Computed values

TaTcO4Cl4 (space group Cmm2, no. 35) / r2SCAN+rVV10 / calculated band gap of a free layer: 1.53 eV
ZrH2Si2O5 (space group C2, no. 5) / r2SCAN+rVV10 / calculated band gap of a free layer: 6.15 eV
Bi2Ge2PoTe4 (space group P3m1, no. 156) / vdW-DF-cx / calculated band gap of a free layer: 0.85 eV
Be2(BH4)F3 (space group P21, no. 4), orbitals: B Be F H / r2SCAN+rVV10 / calculated band gap of a free layer: 7.04 eV
NaHCl2 (space group P63/mmc) / rev-vdW-DF2 / calculated band gap of a free layer: 5.29 eV
HgGa2Te4 (mercury gallium telluride) (space group I-42m, no. 121) / r2SCAN+rVV10 / calculated band gap of a free layer: 0.34 eV
SrCdI4 (space group C2/m) / r2SCAN+rVV10 / calculated band gap of a free layer: 3.05 eV
PdICl (space group P3m1) / r2SCAN+rVV10 / calculated band gap of a free layer: 1.09 eV
Si(BO3)Cl (space group P-1) / DFT-r2SCAN / calculated band gap of a free layer: 7.23 eV
CdCl2-type cadmium bromide / r2SCAN+D4 / calculated band gap of a free layer: 3.99 eV
W2TeSeS2 (space group Pmn21) / r2SCAN+D4 / calculated band gap of a free layer: 1.61 eV
CdMoO3(SeO3) (space group P21, no. 4) / r2SCAN+rVV10 / calculated band gap of a free layer: 3.80 eV
CuC3NH4I (space group P-1) / r2SCAN+rVV10 / calculated band gap of a free layer: 1.00 eV
TiAs2S5 (space group C2, no. 5) / vdW-DF-cx / calculated band gap of a free layer: 0.50 eV
BeSnF4 (space group P21/m, no. 11) / r2SCAN+rVV10 / calculated band gap of a free layer: 5.20 eV
BeHCl (space group Cmc21) / r2SCAN+rVV10 / calculated band gap of a free layer: 6.30 eV